Calculated properties

Within DFT-r2SCAN, AlCuSSe (C2/m) is found to have a hole effective mass (harmonic mean over directions) of 0.643 m0.
Cd$_4$GeSiO$_8$ (P2/m) (+0.8% biaxial strain in the (010) plane) was studied in DFT-HSE06 (remark: doubtful: two programs disagree under PBEsol), where its hole effective mass (harmonic mean over directions) equals 1.822 m0.
Nb2O5 (Pmma) (+1% biaxial strain in the (001) plane) was studied in DFT-PBEsol, where its hole effective mass (harmonic mean over directions) equals 1.777 m0, its total energy per atom referenced to zero strain equals 3.011 meV atom⁻¹ and its direction-averaged in-plane stress σ$_{ip}$ (positive for tension) equals 4.213 GPa.
CaSnTeO6 (P312) was studied in SG4, where its hole effective mass (harmonic mean over directions) equals 3.572 m0.
Within DFT-r2SCAN, Al8N7As (Fmm2) (remark: doubtful) is found to have a hole effective mass (harmonic mean over directions) of 0.672 m0.
Within r²SCAN+D3(BJ), montroydite (HgO) (Pnma) (-1.5% uniaxial strain along [100]) (remark: doubtful) is found to have a hole effective mass (harmonic mean over directions) of 1.247 m0.
Within DFT-r2SCAN, BeMnSe$_2$ (I$\bar{4}$2d) is found to have a hole effective mass (harmonic mean over directions) of 0.685 m0, a highest spin moment of any atom of 4.329 Bohr magnetons and a median optical transition energy of 6.262 eV.
Mg$_2$PbZnS$_4$ (P3m1) was studied in DFT (LDA) (remark: doubtful), where its hole effective mass (harmonic mean over directions) equals 1.553 m0.